{"compound": "GaAl2Sb3", "space_group": "P2", "system": "Sn substituting for Al (site 1 of 3), 1 in 8", "method": "HSE06", "theoretical widest gap near the Fermi level [eV]": 0.949, "theoretical gap between filled and empty levels [eV]": 0.000}
{"compound": "intermetallic Mn2Ga2Sn", "system": "film with its surfaces parallel to the (0001) planes, thickness ≈ 15 Å, indices referred to the ordered cell, Al substituted for the outermost Ga", "method": "r2SCAN", "net moment [μB per atom]": 1.11}
{"compound": "ZnCrAlS4 (zinc chromium aluminum sulfide)", "space_group": "Imma", "system": "aluminum-site silicon (Si_Al), 1-in-4 replacement", "method": "r²SCAN+rVV10", "substitution energy [eV]": 2.51}
{"compound": "GeO8Zr3", "space_group": "I-42m", "system": "zirconium-site rhodium (Rh_Zr) (8-fold site), 1-in-6 replacement", "method": "HSE06", "remark": "doubtful: it includes the strain energy of another functional's geometry", "substitution energy [eV]": 11.54}
{"compound": "Fe2GaSi (iron gallium silicide)", "space_group": "P4/mmm", "system": "silicon-site indium (In_Si), 1-in-8 replacement", "method": "r2SCAN", "remark": "doubtful: the cells may be in different spin or electronic states, so their differences needn't come from the stated change", "lattice constant a [Å]": 2.848, "lattice constant c [Å]": 5.668, "mean distance from the doped site to its 8 nearest neighbours [Å]": 2.547, "change in volume per atom [%]": 5.765}
{"compound": "Cu2SiTe3", "space_group": "Cm", "system": "neutral copper-on-silicon antisite defect (Cu_Si), 30-atom cell, chemical potentials of the pure elements", "method": "AM05", "remark": "doubtful: it includes the strain energy of another functional's geometry", "defect formation energy [eV]": 0.43}
{"compound": "Ba2Fe2O9PbSr", "space_group": "P-3m1", "method": "r2SCAN", "volume [Å³ per atom]": 13.0}
{"compound": "IrAl5", "space_group": "I4/mcm", "method": "r2SCAN", "lattice constant a [Å]": 6.418, "lattice constant c [Å]": 9.661}
{"compound": "Hg5Zn3Te8 (mercury zinc telluride)", "space_group": "P1", "system": "tellurium-site bismuth (Bi_Te) (site 2 of 8), 1-in-16 replacement", "method": "r2SCAN", "lattice constant a [Å]": 4.472, "lattice constant b [Å]": 10.23, "lattice constant c [Å]": 11.98, "mean distance from the doped site to its 4 nearest neighbours [Å]": 2.813, "change in volume per atom [%]": 0.243}
{"compound": "intermetallic MgY2Rh3(10-10) surface", "space_group": "P-3m1", "system": "8.1 Å slab", "method": "r2SCAN", "work function [eV]": 3.41}
{"compound": "intermetallic RuNi2Al3(101) surface", "space_group": "P4/mmm", "system": "8.4 Å slab", "method": "rMS-RPBEl", "work function [eV]": 4.31}
{"compound": "aluminum nitride", "space_group": "F-43m", "system": "aluminum-site nickel (Ni_Al), 1-in-27 replacement", "experimental value": "undoped AlN (zinc blende, F-43m): band gap 5.34 eV (indirect)", "method": "CAM-B3LYP", "remark": "doubtful", "theoretical widest gap near the Fermi level [eV]": 5.788}
{"compound": "LaYNi2O5 (lanthanum yttrium nickel oxide)", "space_group": "Pm", "method": "HSE06", "shear modulus (Hill average) [GPa]": 60.23, "Young's modulus (Hill average) [GPa]": 159.4, "energy of mixing from La2Ni2O5 and Y2Ni2O5 in the P42/m structure [meV/atom]": 12.50, "Poisson's ratio (Hill average)": 0.324, "longitudinal speed of sound in a polycrystal [km/s]": 6.005, "transverse speed of sound in a polycrystal [km/s]": 3.066}
{"compound": "intermetallic VMn2Al5(100) surface", "space_group": "I4/mmm", "system": "9.5 Å slab", "method": "BEEF-vdW", "remark": "doubtful: it includes the strain energy of another functional's geometry", "surface energy [J/m²]": 1.84}
{"compound": "intermetallic Ir3PtGa4", "space_group": "P4/mmm", "system": "neutral gallium-on-platinum antisite defect (Ga_Pt), 32-atom cell, chemical potentials of the pure elements", "method": "r²SCAN+D3(BJ)-ATM+SOC", "remark": "doubtful: it includes the strain energy of another functional's geometry", "defect formation energy [eV]": 1.99}
{"compound": "intermetallic RhZn2Al6", "space_group": "P31m", "system": "neutral aluminum vacancy (V_Al) (4-fold site), 27-atom simulation cell", "method": "HSE06", "density of states within about 0.4 eV of the Fermi level [states/eV per atom]": 0.324}
{"compound": "W3Mo2S5Se5", "space_group": "Cm", "system": "neutral S vacancy (site 1 of 5), 30-atom cell, from the pure elements", "method": "r²SCAN+D3(BJ)-ATM+SOC", "remark": "doubtful: it includes the strain energy of another functional's geometry", "defect formation energy [eV]": 3.31}
{"compound": "intermetallic SrPd2Bi2", "space_group": "P-1", "system": "bismuth-site antimony (Sb_Bi) (5-fold site), 1-in-12 replacement", "method": "PET-OMAD-S (machine-learned potential)", "substitution energy [eV]": -0.53}
{"compound": "scandium(III) telluride(010) surface", "space_group": "C2/c", "system": "12.2 Å slab", "method": "r2SCAN", "ionization potential [eV]": 5.35}
{"compound": "La2Rh4AgAs3", "space_group": "C222", "system": "Pt substituting for Rh (site 2 of 3), 1 in 12", "method": "HSE06", "substitution energy [eV]": 0.55}
{"compound": "Nb2AgF12 (niobium silver fluoride)", "space_group": "P-1", "method": "rVV10", "volume [Å³ per atom]": 14.6}
{"compound": "TiRuCoGe", "space_group": "F-43m", "method": "r2SCAN", "lattice constant a [Å]": 5.950}
{"compound": "RuAl2", "space_group": "I4/mmm", "system": "(001) surface, 16.8 Å film", "method": "LDA", "remark": "doubtful: it includes the strain energy of another functional's geometry", "surface energy [J/m²]": 1.81}
{"compound": "AlInPt4Sb2Ti4", "space_group": "I-4", "method": "PBEsol", "median energy of the optical transitions [eV]": 2.378, "energy of mixing from Ti2Pt2InSb and Ti2Pt2AlSb in the I-42d structure [meV/atom]": -1.558, "hole mass (harmonic mean over directions) [m_e]": 0.910}
{"compound": "Y3NiIn3Si2", "space_group": "P31m", "system": "neutral Y interstitial, 27-atom cell", "method": "PBEsol", "density of states within about 0.4 eV of the Fermi level [states/eV per atom]": 0.540}
{"compound": "intermetallic MgCrPd6", "space_group": "P4/mmm", "system": "neutral magnesium vacancy (V_Mg), 32-atom cell, chemical potentials of the pure elements", "method": "HSE06", "remark": "doubtful: it includes the strain energy of another functional's geometry", "defect formation energy [eV]": 3.34}
{"compound": "intermetallic Ag3Cu", "space_group": "R-3m", "method": "r2SCAN", "density of states within about 0.2 eV of the Fermi level [states/eV per atom]": 0.259, "mean Fermi velocity [10⁵ m/s]": 13.38}
{"compound": "NiAs-type aluminum arsenide", "space_group": "P63/mmc", "system": "aluminum-site gallium (Ga_Al), 1-in-24 replacement", "method": "PET-MAD-S 1.6 (machine-learned potential)", "substitution energy [eV]": 0.72}
{"compound": "Sr2Rh4InAs3 (strontium rhodium indium arsenide)", "space_group": "C222", "system": "rhodium-site ruthenium (Ru_Rh) (site 2 of 3), 1-in-12 replacement", "method": "r2SCAN", "lattice constant a [Å]": 6.029, "lattice constant b [Å]": 6.036, "lattice constant c [Å]": 10.59, "mean distance from the doped site to its 4 nearest neighbours [Å]": 2.484, "change in volume per atom [%]": -0.116}
{"compound": "BaIrGe3 (barium iridium germanide)", "space_group": "I4mm", "system": "germanium-site lead (Pb_Ge) (4-fold site), 1-in-15 replacement", "method": "PET-OMAD-S (machine-learned potential)", "substitution energy [eV]": 0.79}
{"compound": "intermetallic Fe2Ni3Al3", "space_group": "Amm2", "method": "MS-PBEl", "remark": "doubtful: it includes the strain energy of another functional's geometry", "energy of mixing from Fe5Al3 and Ni5Al3 in the Cmmm structure [meV/atom]": -42.81}
{"compound": "Cd2ZnSe3 (cadmium zinc selenide)", "space_group": "Imm2", "system": "(010) face, 18.9 Å slab", "method": "PBEsol", "surface energy [J/m²]": 0.35}